DFT results

PBEsol run on CsCl-type AlRh (remark: without LO-TO splitting) finished: highest zone-center phonon frequency = 290 cm-1
PBE run on CsCl-type RuSi, -0.75% uniaxial strain along [110] finished: volume = 12.6 Å³/atom